[ωB97M-V//ωB97X-D3(BJ)] gas-phase fragmentation [GeCl2(OH2)]⁻ (weakly associated fragments) → [GeCl2]⁻ + H2O (remark: not checked against measurements): ΔE_diss(0 K) = 0.44 eV
[LAK on r2SCAN geometries] amorphous oxide with a metal composition of In:Ga:Zn = 1:3:6, Ga atom (bonded to 4 O; to 5 O without the defect; 2.24 Å from the defect) at an O vacancy holding one H (charge -1; as H on metal; the missing O was bonded to 2 Ga and 2 Zn; nearest metals Ga at 1.8 Å, Ga at 2.2 Å, Zn at 2.4 Å, Zn at 2.6 Å and Zn at 2.9 Å) (remark: such values missed their lab check; a learned potential made the glass; metals trap two of the electrons, and in HSE06 such forms are almost never as stable as charge +1): ⁷¹Ga C_Q = 11.7 MHz
[RPBE] substitutional Ni on Al sites at the NiAl(110)/O-terminated α-quartz SiO2(0001) coincidence interface, one antisite atom per 1.74 nm², matched at 15:8 surface cells, rotated by 30°, SiO2 strained by 2.9% and 0.8% (remark: the same calculation in r2SCAN missed its lab check; an idealized interface, with no sites tried inside the SiO2; the partner has distorted; the conductor would break within itself first; the fracture surfaces are metastable; the bare oxygen-rich face may have a lower form): negative of the Rice–Wang embrittling potency for an antisite atom on the NiAl fracture surface = -0.41 eV
[rev-vdW-DF2//r2SCAN+rVV10] O2(ads) on freestanding ML-MoS2, coverage 0.72 per nm², intact (remark: not checked against measurements): adsorption energy (negative if bound) = -0.09 eV
[r2SCAN + harmonic transition-state theory] cubic NTi [No. 225], He interstitial migration, under 1 bar of He, as if the solution stayed dilute and no compound formed (remark: not checked against measurements): log10 P (permeability in atoms/m/s, T = 100 °C) = -63.8, log10 P (permeability in atoms/m/s, T = 400 °C) = -28.1, log10 P (permeability in atoms/m/s, T = 800 °C) = -11.6
[HSE06 (relaxed in HSE06)] a-In-Ga-Zn-O (In:Ga:Zn = 2:3:1) containing an O_i defect, at a site where it rests at charge 0 as a peroxide ion, with O bonded to Ga at 2.06 Å, Ga at 2.24 Å, In at 2.28 Å, and O bonded to In at 2.19 Å, In at 2.45 Å, Fermi level at the conduction band minimum, against ½O2 (remark: a learned potential made the glass; not checked against measurements, and a related check on crystals missed; one site in one model): defect formation energy, q = 0 = 0.29 eV, defect formation energy, q = -1 = -0.06 eV, defect formation energy, q = -2 = -1.11 eV
[r2SCAN + Boltzmann transport with a constant mean free path] hexagonal Au2Nb [No. 191], r2SCAN structure (remark: not checked against measurements; the lattice has imaginary phonons at 295 K in one or more functionals): transverse Lorentz-force magnetoresistance Δρ/ρ (mean over three axes, B × MFP = 100 T nm) = 0.78 %, transverse Lorentz-force magnetoresistance Δρ/ρ (mean over three axes, B × MFP = 1000 T nm) = 33 %, longitudinal orbital magnetoresistance Δρ/ρ at Bℓ = 100 T nm, averaged over three axes = 0.14 %, longitudinal orbital magnetoresistance Δρ/ρ at Bℓ = 1000 T nm, averaged over three axes = 2.5 %
[r2SCAN with HSE06 band edges] zinc-blende AlAs [F-43m], Cr on Al's site, with the pure elements as reservoirs (remark: not checked against measurements): energy of defect formation with the Fermi level at the gap centre = 1.90 eV, preferred defect charge q with the electron chemical potential at mid-gap = 0.00 e
[B2GP-PLYP-D3(BJ)//ωB97X-D3(BJ)] gas-phase ion-pair dissociation e⁻ + SnOF → SnO⁺ + F⁻ + e⁻ (remark: not checked against measurements): 0 K thermochemical threshold energy = 9.17 eV
[r2SCAN meta-GGA] amorphous InGaZnO4 (cooled at 270 K/ps), O atom (bonded to 1 In, 1 Ga and 1 Zn; 3.11 Å from the defect) at interstitial H (charge -1; as H on metal; nearest metals Ga at 1.6 Å, Ga at 2.0 Å, In at 2.6 Å, Zn at 3.5 Å and Zn at 3.5 Å) (remark: such values missed their lab check; a learned potential made the glass; usually not the lowest form at this charge): ¹⁷O quadrupole coupling constant (C_Q) = 4.65 MHz, electric field gradient asymmetry parameter = 0.56
[HSE06 hybrid DFT] monoclinic HfO2, point defect C_i, with the pure elements as reservoirs (remark: a lower state may be missing; not checked against measurements): energy of defect formation with the Fermi level at the gap centre = 4.56 eV, preferred defect charge q with the electron chemical potential at mid-gap = 2 e, formation energy in the +4 charge state with the Fermi level at the valence band maximum = -5.54 eV, formation energy in the +2 charge state with the Fermi level at the valence band maximum = -1.12 eV, formation energy in the +1 charge state with the Fermi level at the valence band maximum = 2.44 eV, formation energy in the 0 charge state with the Fermi level at the valence band maximum = 6.12 eV
[r2SCAN+rVV10] otherwise H-covered (0001) surface of 4H-SiC, reaction C3H8(g) → CH(CH3)2* + H* (dissociative adsorption) at two neighbouring top atoms (bare Si and bare Si), 0.98 nm² cell (remark: this method missed its lab check on barriers; a higher saddle may lie on the way; a spin crossing wasn't calculated): E_a from the adsorbed state = 0.84 eV, activation energy for the back reaction = 2.96 eV, max(E_j − E_i) over all states i and later states j of the reaction path = 0.84 eV
[HSE06 at r2SCAN's lattice] InP, N_P-O_P associate, charge 0, Cs symmetry, local vibrational mode: the 3rd highest of 6, mainly a stretch of In-N: harmonic vibrational frequency (64-site supercell, single k-point) = 413 cm^-1
[a mean-field microkinetic model on rev-vdW-DF2 (worse than guessing on published processes)] thermal ALD of Ru on Ru(0001) from Ru(cymene)(tmm), then H2O, doses: 10 Pa for 2 s then 100 Pa for 10 s, with 5 s purges, cymene: p-cymene, tmm: trimethylenemethane (remark: this model missed its lab check; the model has no sink for the precursor's carbon, so any that stays limits growth; rests on which adsorbates are assumed to crowd each other; the precursor may go on decomposing, so the real window may end far lower; the film may be impure): lowest deposition temperature within the ALD window, scanned from 50 to 400 °C = 300 °C
[HISS] beta-N4Si3, point defect B_Si, net spin 1 μB at charge 0 and 0 μB at charge -1 (remark: such values missed their lab check): free-to-bound emission linewidth at 0 K (electron capture in charge state 0) = 0.72 eV
[r2SCAN-D4/SMD//B3LYP-D4 with no outer waters] aqueous half-reaction [MoO3(OH)]⁻ + H2O + H⁺ + e⁻ ⇌ [MoO(OH)4]⁻ (remark: the same calculation in ωB97M-V/SMD missed its lab check; the method's mean absolute error on like measurements is 0.26 V): standard potential E° vs. SHE = -0.50 V
[scalar-relativistic MP2] an isolated pair of neutral C and Tl atoms, lowest electronic state found, relative to the separate atoms (remark: not checked against measurements; lacks spin-orbit coupling, which matters here): E_int at R = 1.4 Å = 7.542 eV, E_int at R = 1.5 Å = 3.836 eV, E_int at R = 1.6 Å = 1.585 eV, E_int at R = 1.8 Å = -0.909 eV, E_int at R = 2 Å = -2.194 eV
[HSE06 hybrid DFT] amorphous In-Ga-O (In:Ga = 1:5) (remark: a learned potential made the glass; not checked against measurements): mean electron effective mass, m_e* = 0.289 m_e
[PBE0-D3(BJ)//ωB97X-D3(BJ)] gaseous Sc(OMe), name: methoxoscandium (remark: not checked against measurements; not a one-electron transition, so may not be a spectrum's first strong band): first vertical ionization energy = 5.97 eV
[ωB97M-V/SMD//B3LYP-D4 with no outer waters] the aqueous conversion of [RuF(OH)4(H2O)]²⁻ (octahedral, doublet) to [RuF(OH)4]²⁻ (square pyramidal, quartet), balanced by liquid water (remark: not checked against measurements): ΔG°(25 °C) = 35.7 kJ mol⁻¹
[r2SCAN + Boltzmann transport with a constant relaxation time] orthorhombic Ba2Bi3 [No. 71], r2SCAN structure, axes a < b < c (remark: this method missed its lab check on Hall coefficients for a constant mean free path; without dispersion, so weakly bound layers or chains may lie too far apart; a component's sign depends on the scattering that is assumed; so anisotropic that a polycrystal's value can lie far from the mean): weak-field ordinary Hall coefficient at 295 K with the magnetic field along the a axis = -1.60 ×10⁻¹⁰ m³/C, ordinary R_H (B ∥ b, B → 0, 295 K) = 14.5 ×10⁻¹⁰ m³/C, low-field ordinary Hall coefficient R_H at 295 K for B ∥ c = 5.17 ×10⁻¹⁰ m³/C, directional mean of the ordinary Hall coefficient for ω_cτ ≪ 1 at 295 K (R_H < 0 for electrons) = 6.04 ×10⁻¹⁰ m³/C
[transition-state theory with Eckart tunneling on ωB97M-V//ωB97X-D3(BJ)] the gas-phase abstraction IrF6 + H → IrF5 + HF (remark: not checked against measurements; spin-contaminated; part of the path wasn't followed, so the barrier may be higher; strong spin-orbit coupling is left out): log₁₀ of the rate coefficient in cm³ molecule⁻¹ s⁻¹ at 100 °C in the high-pressure limit = -10.7, log₁₀ of the rate coefficient in cm³ molecule⁻¹ s⁻¹ at 200 °C in the high-pressure limit = -10.5, log₁₀ of the rate coefficient in cm³ molecule⁻¹ s⁻¹ at 300 °C in the high-pressure limit = -10.3, log₁₀ of the rate coefficient in cm³ molecule⁻¹ s⁻¹ at 400 °C in the high-pressure limit = -10.2
[HSE06 (relaxed in HSE06)] V_O defect in amorphous In-Ga oxide, In/Ga = 2/1 (remark: a learned potential made the glass; not checked against measurements; the RPA puts such levels lower in energy; some of its traps are shallow in r2SCAN, and may ionise in a larger cell): standard deviation over samples of the +2/0 occupancy level, each charge at its most stable site = 0.09 eV
[optB88-vdW//rev-vdW-DF2] adsorbed CCHCHC on Al-terminated θ-CuAl2(001) (remark: the same calculation in rev-vdW-DF2 missed its lab check): formation energy ΔE_f with respect to gaseous CH4 and H2 = 5.18 eV